Computed values

Compound, System, Theory, Remark, "log10(k_obs/s⁻¹) under pseudo-first-order conditions, 100 Pa co-reactant, 200 °C", "log10(k_obs/s⁻¹) under pseudo-first-order conditions, 100 Pa co-reactant, 300 °C", "log10(k_obs/s⁻¹) under pseudo-first-order conditions, 100 Pa co-reactant, 400 °C"
gas-phase reaction Sn(tBu)(NMe2)3 + NH3 → Sn(tBu)(NH2)(NMe2)2 + HNMe2, -, transition-state theory on r2SCAN-D4//PBE0-D3(BJ), not checked against measurements; the barrier from the reactants' complex may be much higher, -1.5, -0.8, -0.3
gas-phase reaction Ti(C5Me5)(OMe)3 + HF → TiF(OMe)3 + C5Me5H, -, transition-state theory on PBE0-D3(BJ), not checked against measurements; the barrier from the reactants' complex may be much higher, -5.2, -3.9, -2.9
gas-phase reaction CoI2 + SiH4 → CoHI + SiH3I, -, transition-state theory on ωB97M(2)//PBE0-D3(BJ), not checked against measurements; the saddle lies below the separated products; spin-orbit coupling is treated only roughly; oxidative addition wasn't searched, -5.6, -3.9, -2.7
the gas-phase reaction Zr(MeCp)2Me(OMe) + HF → Zr(MeCp)MeF(OMe) + MeCpH, -, transition-state theory on ωB97M-V//PBE0-D3(BJ), not checked against measurements; the barrier from the reactants' complex may be much higher, -3.1, -2.2, -1.5
gas-phase reaction WOF4 + NH3 → WOF3(NH2) + HF, -, transition-state theory on ωB97M-V//PBE0-D3(BJ), not checked against measurements; the barrier from the reactants' complex may be much higher, -6.0, -4.4, -3.3
gas-phase reaction Si(OiPr)4 + NH3 → Si(NH2)(OiPr)3 + iPrOH, -, transition-state theory on r2SCAN-D4//PBE0-D3(BJ), not checked against measurements; the barrier from the reactants' complex may be much higher, -11.1, -8.8, -7.2
gas-phase reaction SiMeCl3 + H2O → SiCl3(OH) + CH4, -, transition-state theory on ωB97M-V//PBE0-D3(BJ), not checked against measurements; the barrier from the reactants' complex may be much higher, -18.3, -14.7, -12.1
gas-phase reaction Rh(iPr-amd)(chd) + NH3 → Rh(NH2)(chd) + HiPr-amd, "chd: 1,3-cyclohexadiene, iPr-amd: N,N'-diisopropylacetamidinato", transition-state theory on ωB97M-V//PBE0-D3(BJ), not checked against measurements; the saddle lies below the separated products; the barrier from the reactants' complex may be much higher, -3.4, -1.2, 0.3
gas-phase reaction PMe3 + HF → PMe2F + CH4, -, transition-state theory on ωB97M(2)//PBE0-D3(BJ), not checked against measurements; the barrier from the reactants' complex may be much higher, -24.2, -19.4, -16.0
gas-phase reaction Rh(thd)(CO)2 + H2 → RhH(CO)2 + Hthd, "thd: 2,2,6,6-tetramethyl-3,5-heptanedionato", transition-state theory on CCSD(T)//ωB97M-V, not checked against measurements; the saddle lies below the separated products; oxidative addition wasn't searched, -9.4, -6.9, -5.2
the gas-phase reaction TaMe5 + HF → TaMe4F + CH4, -, transition-state theory on ωB97M(2)//PBE0-D3(BJ), not checked against measurements; the reactants first form a complex; the barrier from the reactants' complex may be much higher, 3.5, 3.4, 3.3
the gas-phase reaction ZrF4 + H2O → ZrF3(OH) + HF, -, transition-state theory on r2SCAN-D4//PBE0-D3(BJ), not checked against measurements; the saddle lies below the separated products; the barrier from the reactants' complex may be much higher, 2.5, 3.2, 3.2
gas-phase reaction CoCp2 + NH3 → CoCp(NH2) + CpH, -, transition-state theory on ωB97M(2)//PBE0-D3(BJ), not checked against measurements; the saddle lies below the separated products; far from the other functionals; a ground state's spin is unsure; the products need a change of spin; the barrier from the reactants' complex may be much higher, -18.0, -13.2, -10.8
gas-phase reaction Sb(OMe)3 + NH3 → Sb(NH2)(OMe)2 + MeOH, -, transition-state theory on ωB97M(2)//PBE0-D3(BJ), not checked against measurements; the barrier from the reactants' complex may be much higher, -4.6, -3.4, -2.6
gas-phase reaction Ir(C5Me5)(cod) + NH3 → Ir(NH2)(cod) + C5Me5H, "cod: 1,5-cyclooctadiene", transition-state theory on r2SCAN-D4//PBE0-D3(BJ), "not checked against measurements; the saddle lies below the separated products; the functionals disagree widely; a species has a lower, rearranged form; the barrier from the reactants' complex may be much higher", -15.2, -12.3, -10.3
gas-phase reaction Se(OiPr)2 + H2O → Se(OH)(OiPr) + iPrOH, -, transition-state theory on PBE0-D3(BJ), not checked against measurements; the barrier from the reactants' complex may be much higher, -10.3, -8.1, -6.6
the gas-phase reaction BiCl3 + H2O → BiCl2(OH) + HCl, -, transition-state theory on ωB97M(2)//PBE0-D3(BJ), not checked against measurements; the saddle lies below the separated products; the barrier from the reactants' complex may be much higher, -1.3, -0.6, 0.0
gas-phase reaction Nb(NMe2)5 + NH3 → Nb(NH2)(NMe2)4 + HNMe2, -, transition-state theory on r2SCAN-D4//PBE0-D3(BJ), not checked against measurements; the barrier from the reactants' complex may be much higher, -1.3, -0.8, -0.4
gas-phase reaction MoO2F2 + H2 → MoO2HF + HF, -, transition-state theory on CCSD(T)//PBE0-D3(BJ), not checked against measurements, -13.5, -10.4, -8.3
gas-phase reaction BCl3 + HF → BFCl2 + HCl, -, transition-state theory on ωB97M(2)//PBE0-D3(BJ), not checked against measurements; the barrier from the reactants' complex may be much higher, -4.3, -3.0, -2.0
gas-phase reaction MoI4 + SiH4 → MoHI3 + SiH3I, -, transition-state theory on CCSD(T)//PBE0-D3(BJ), not checked against measurements; oxidative addition wasn't searched, -6.7, -5.0, -3.8
gas-phase reaction TiCp2Me2 + H2 → TiCpHMe2 + CpH, -, transition-state theory on PBE0-D3(BJ), not checked against measurements, -16.6, -12.9, -10.2
the gas-phase reaction GaMe2(OiPr) + NH3 → GaMe2(NH2) + iPrOH, -, transition-state theory on ωB97M(2)//PBE0-D3(BJ), not checked against measurements; the saddle lies below the separated products; the reactants first form a complex; the barrier from the reactants' complex may be much higher, 3.2, 3.0, 2.9
gas-phase reaction BiEt3 + NH3 → BiEt2(NH2) + C2H6, -, transition-state theory on ωB97M-V//PBE0-D3(BJ), not checked against measurements; the barrier from the reactants' complex may be much higher, -17.8, -14.2, -11.7
gas-phase reaction SiF4 + NH3 → SiF3(NH2) + HF, -, transition-state theory on r2SCAN-D4//PBE0-D3(BJ), not checked against measurements; the barrier from the reactants' complex may be much higher, -7.4, -5.5, -4.2
gas-phase reaction SiH3(NEt2) + NH3 → SiH3(NH2) + HNEt2, -, transition-state theory on ωB97M-V//PBE0-D3(BJ), not checked against measurements; the barrier from the reactants' complex may be much higher, -10.7, -8.6, -7.1
gas-phase reaction Zn(NEtMe)2 + NH3 → Zn(NH2)(NEtMe) + HNEtMe, -, transition-state theory on r2SCAN-D4//PBE0-D3(BJ), not checked against measurements; the saddle lies below the separated products; the barrier from the reactants' complex may be much higher, 2.5, 2.5, 2.5
gas-phase reaction TaCl5 + H2S → TaCl4(SH) + HCl, -, transition-state theory on ωB97M(2)//PBE0-D3(BJ), not checked against measurements; the barrier from the reactants' complex may be much higher, -0.6, 0.0, 0.5
the gas-phase reaction TiCp(NMe2)3 + H2 → TiCpH(NMe2)2 + HNMe2, -, transition-state theory on ωB97M-V//PBE0-D3(BJ), not checked against measurements, -11.0, -8.5, -6.8
gas-phase reaction RhCp(C2H4)2 + NH3 → Rh(NH2)(C2H4)2 + CpH, -, transition-state theory on PBE0-D3(BJ), not checked against measurements; the saddle lies below the separated products; the barrier from the reactants' complex may be much higher, -15.6, -12.6, -10.4
gas-phase reaction Fe(iPr-amd)3 + H2O → Fe(OH)(iPr-amd)2 + HiPr-amd, "iPr-amd: N,N'-diisopropylacetamidinato", transition-state theory on r2SCAN-D4//PBE0-D3(BJ), not checked against measurements; a ground state's spin is unsure; the barrier from the reactants' complex may be much higher, -0.2, 0.0, 0.2
gas-phase reaction Nb(NEt2)5 + NH3 → Nb(NH2)(NEt2)4 + HNEt2, -, transition-state theory on PBE0-D3(BJ), not checked against measurements; the barrier from the reactants' complex may be much higher, -3.5, -2.5, -1.8